hexagonal Au1 N3 Ti4 (P6₃/mmc, no. 194) by r2SCAN meta-GGA → unscreened free-electron (Drude) plasma energy 3.06 eV, lowest of the three principal unscreened plasma energies 2.88 eV, lowest plasmon energy ħω_pl 12.87 eV, LSPR quality factor −ε′/ε″ (λ = 633 nm) 0.42, α_s (opaque sample) 35 %, visible transmittance T_vis at a film thickness of 10 nm 29 %
hexagonal Co1 Pb3 Zr5 (P6₃/mcm, no. 193) by r2SCAN meta-GGA → density of states at the Fermi level 0.83 per eV per atom
tetragonal As1 Ga1 O1 V1 (P4/nmm, no. 129) by r2SCAN meta-GGA → largest local spin moment inside an integration sphere 1.82 Bohr magnetons
orthorhombic La3 Si5 (Cmcm, no. 63) by r2SCAN meta-GGA → shear modulus of elasticity 44.6 GPa, Young modulus 112 GPa, Poisson's ratio 0.26, density 5.11 g/cm^3, inverse volume compressibility 77.5 GPa, universal anisotropy 0.10
tetragonal Ag1 Ga3 Pd4 Sr2 (P-4m2, no. 115) by r2SCAN meta-GGA → n(Pd 4d) per atom summed over filled states 9.4, Pd 4d-band center vs. E_F (occupied states) -3.20 eV, n(Ag 4d) per atom summed over filled states 9.8, Ag 4d-band center vs. E_F (occupied states) -4.89 eV, n(Ga 4s) per atom summed over filled states 1.4, Ga 4s-band center vs. E_F (occupied states) -6.48 eV
trigonal Ba3 Bi2 (P-3m1, no. 164) by r²SCAN+rVV10 → Pugh ratio (K/G) 2.14, speed of sound (longitudinal) 2.68 km s⁻¹, v_t 1.44 km s⁻¹, Debye-averaged speed of sound 1.61 km s⁻¹, Debye temperature 134 K, amorphous limit of the lattice thermal conductivity 0.24 W/mK
CsMn(SeO4)2 (C2/m) by r²SCAN shifted to the HSE06 gap → refractive index extrapolated to infinite wavelength 1.72, high-frequency relative permittivity 2.96, refractive index n (λ = 589 nm) 1.75, birefringence in the long-wavelength limit 0.057, 589 nm birefringence 0.062, Abbe number 30
triclinic C₁₀H₄Br₄N₂ (P-1, no. 2) by HSE06 hybrid DFT → calculated E_g^dir 4.64 eV, calculated band gap with SOC 4.50 eV